Simulation summary

At the vdW-DF2 level, trigonal N3Ti2Zr in P-3m1, trigonal shows a DOS within ~0.4 eV of E_F of 0.412 states/eV per atom. According to HISS, the (100) surface of monoclinic S5Sc5Se in C2/m, monoclinic (t_film = 16.4 Å) has an electron work function of 3.23 eV. According to HSE06, a sheet of ZrSnS4 has a lattice parameter a of 3.662 Å, a unit cell dimension b of 12.77 Å and a thickness between the outermost atoms of 3.083 Å. According to r²SCAN-L, a neutral Ta_Ti center (site 1 of 2) in tetragonal NbRu6Ta2Ti3 in I4/mmm, tetragonal (24-atom supercell) has a DOS within ~0.4 eV of E_F of 1.180 states/eV per atom.